First-principles data

Task: estimate the hybrid DFT (HSE06) result for trigonal Ga2AlS4 (P-3m1).
Answer: calculated Eg (direct) 2.65 eV and calculated band gap including spin-orbit coupling 2.44 eV

Task: estimate the DFT (r2SCAN) result for orthorhombic TlNb13O33 (Pmmm).
Answer: volume per atom 15.3 Å³ per atom

Task: estimate the DFT (r2SCAN) result for the (0001) surface of Zn4Ta2O9 (P-3c1).
Answer: ionization potential (IP) 6.22 eV

Task: estimate the DFT (r2SCAN) result for the (010) facet of orthorhombic KMoO3 (Cmcm).
Answer: E_surf 0.20 J/m²

Q: What does r2SCAN+rVV10 give for monoclinic Ge3MoTe3O2F16 (C2)?
A: The volume per atom is 14.9 Å³ per atom.

Q: What does DFT (r2SCAN) give for orthorhombic BaNb3O6 (Immm)?
A: The G-modulus is 87 GPa and the E-modulus is 219 GPa.

Q: What does r2SCAN+rVV10 give for tetragonal Mg4As2O (I4/mmm)?
A: The E_form is -1.35 eV per atom.

Q: What does r2SCAN+rVV10 give for tetragonal CdGa2SiAs4 (I-42m)?
A: The volume per atom is 23.1 Å³ per atom.

Q: What does DFT (r2SCAN) give for CoAl3O6 (P2)?
A: The E_form is -2.79 eV per atom.

Task: estimate the DFT (r2SCAN) result for the (1-22) facet of triclinic Y6Mg3O2N2Se6F2 (P-1) (remark: on (1−22), O next to Y, H to N).
Answer: dissociative chemisorption energy of H2O with fragments on neighbouring sites at the r²SCAN level -1.89 eV

Q: What does hybrid DFT (HSE06) give for R-Nb2O5 (C2/m)?
A: The calculated Eg (direct) is 4.54 eV, the crystal density is 4.53 g/cm3 and the signed distance to the hull of all other phases (positive above) is -74 meV atom⁻¹.
Measurements on Nb2O5 (orthorhombic, Pbam) find a band gap of 3.5 eV. Measurements on Nb2O5 (phase not stated) find a density of 4.55 g/cm³.

Q: What does r2SCAN+rVV10 give for Al3PSe3 (Pmm2)?
A: The volume per atom is 23.4 Å³ per atom.

Task: estimate the DFT (r2SCAN) result for trigonal Cu9Pb2Sn8 (P-3m1).
Answer: incompressibility 71 GPa

Q: What does DFT (r2SCAN) give for the (0001) facet of hexagonal W2N3 (P63/mcm)?
A: The electron work function is 4.80 eV.

Task: estimate the DFT (r2SCAN) result for orthorhombic NaLiCuP (Pmn21).
Answer: crystal density 2.66 g/cm3, signed distance to the hull of all other phases (positive above) 116 meV atom⁻¹ and cohesive energy 2.93 eV per atom

Task: estimate the DFT (r2SCAN) result for orthorhombic FeTiN2 (Pmma).
Answer: crystal density 5.04 g/cm3, signed distance to the hull of all other phases (positive above) 51 meV atom⁻¹, cohesive energy 5.74 eV per atom and electronic DOS g(EF) 0.23 per eV per atom

Q: What does DFT (r2SCAN) give for trigonal Ti6O2N (P-31m)?
A: The net magnetic moment μ is 0.00 μ_B/atom.

Task: estimate the DFT (r2SCAN) result for the (001) facet of tetragonal UBC (I41/amd).
Answer: ΔE_H* (r2SCAN) -0.39 eV

Task: estimate the hybrid DFT (HSE06) result for trigonal SrMg2N2 (P-3m1).
Answer: E_form -0.71 eV per atom

Task: estimate the DFT (r2SCAN) result for monoclinic Sm3RhTe2 (C2/m) (remark: 4f levels left out).
Answer: calculated band-gap energy 0.00 eV

Q: What does r2SCAN+rVV10 give for the (001) facet of monoclinic RbNaLi6Si8O20 (C2/m)?
A: The ionization potential (semilocal DFT) is 5.25 eV and the semi-local DFT electron affinity (EA) is 0.51 eV.

Task: estimate the DFT (r2SCAN) result for the (01-11) facet of rhombohedral W9C4 (R32).
Answer: E_surf 2.95 J/m²

Q: What does DFT (r2SCAN) give for Cs2Ir5O10 (P21/m)?
A: The crystal density is 7.89 g/cm3, the signed distance to the hull of all other phases (positive above) is 55 meV atom⁻¹, the cohesive energy is 4.83 eV per atom and the electronic DOS g(EF) is 0.66 per eV per atom.

Q: What does DFT (r2SCAN) give for Lu2Hf3Ta2O14 (C2/m)?
A: The E_form is -3.46 eV per atom.

Task: estimate the DFT (r2SCAN) result for a neutral N vacancy in CaLu2Hf3N6 (C2/m).
Answer: net magnetic moment of the vacancy supercell relative to the pristine supercell 0.00 μ_B

Q: What does DFT (r2SCAN) give for the (12-32) surface of Y2RuIr3 (R-3m)?
A: The electron work function is 3.80 eV.

Q: What does hybrid DFT (HSE06) give for rhombohedral Ga2ZrSe4 (R3m)?
A: The crystal density is 5.08 g/cm3 and the signed distance to the hull of all other phases (positive above) is 144 meV atom⁻¹.

Task: estimate the hybrid DFT (HSE06) result for cubic SrPd3S4 (Pm-3n).
Answer: calculated band-gap energy 0.00 eV

Task: estimate the r2SCAN+U+rVV10 result for Co2ReO4(OH)3 (P-3).
Answer: volume per atom 12.2 Å³ per atom

Task: estimate the DFT (r2SCAN) result for the (100) facet of cubic BaSrHfGeO6 (F-43m).
Answer: E_surf 1.22 J/m²

Q: What does r2SCAN+rVV10 give for the (10-3) facet of monoclinic AsSBr (P21/c)?
A: The E_surf is 0.18 J/m².

Q: What does DFT (r2SCAN) give for the (01-15) surface of Mg2Sn5Te8 (P-3m1)?
A: The E_surf is 0.16 J/m².